{"compound": "gas-phase dissociative ionization e⁻ + FeCpCl(CO) → FeCpCl⁺ + CO + 2 e⁻", "method": "r²SCAN-D4//ωB97X-D3(BJ)", "remark": "not checked against measurements; a ground state's spin is unsure", "0 K thermochemical threshold energy [eV]": 9.02}